Calculated properties

gas-phase ion-pair formation e⁻ + Sb(vinyl)3 → Sb(vinyl)2⁺ + C2H3⁻ + e⁻ by B2GP-PLYP-D3(BJ)//ωB97X-D3(BJ) (remark: not checked against measurements) → 0 K thermochemical threshold energy 9.21 eV
reaction SiN(CH3)2* + H* → HN(CH3)2* + Si* on Mo/Si-terminated tetragonal MoSi2(110) by RPBE//rev-vdW-DF2 (remark: not checked against measurements) → ΔE of reaction with adsorbates at infinite separation -0.48 eV
gas-phase reaction Zn(C2H5)(hfac) → Zn(C2H5) + hfac, hfac: hexafluoroacetylacetonate by RPBE//PBE0-D3(BJ) (remark: not checked against measurements) → ΔH_rxn at 298 K 360.4 kJ mol⁻¹
B-tantalum(V) oxide (C2/c), point defect Ptᵢ by r2SCAN with HSE06 band edges (remark: not converged with the cell's size; a lower state may be missing; spin-orbit coupling matters here, and is left out; less sure for a partly filled d or f shell; an unsure finite-size correction; the carriers may be the host's own; a charge may not be stable; the host's gap is unsure) → transition level ε(5+/6+) measured from the VBM 0.35 eV, transition level ε(5+/6+) measured down from the CBM 4.39 eV
F₂ on 1 ML OH-capped 4H-SiC(0001) (one OH atop each top Si), undissociated, 1.02 molecules/nm² by HSE06-D3//r2SCAN+rVV10 (remark: not checked against measurements; an idealized termination; at best metastable, as a reacted form is lower in r2SCAN+rVV10) → adsorption energy, negative when adsorption is favourable -0.03 eV
Al at the (221)[1-10] Σ9 STGB of fcc Ir, substitutional (Ir replaced), solute loading 2.25 atoms per nm² by LAK + Landauer transport (remark: the same calculation in r2SCAN missed its lab check on pure metals' clean boundaries; may not be converged) → segregation-induced change in GB specific resistance 0.195 fΩ m², specific resistance 0.869 fΩ m², mean electron reflection probability 62.6 %, Landauer conductance per unit area 0.7203 ×10¹⁵ S/m²
amorphous InGaZnO_x (In/Ga/Zn molar ratio 1/1/4), Zn atom (bonded to 4 O at 1.87 to 2.04 Å), undefected host, quenched structure no. 3 by r2SCAN with semicore states (remark: such values missed their lab check; a learned potential made the glass; the sign means little, as η is near 1) → QCC C_Q for Zn-67 20.0 MHz
the reaction IrH(PF3)2* → Ir(PF3)2* + H* on Al/Ir-terminated IrAl(110) by optB88-vdW//rev-vdW-DF2 (remark: the same calculation in rev-vdW-DF2 missed its lab check) → activation barrier relative to the adsorbed reactant 0.04 eV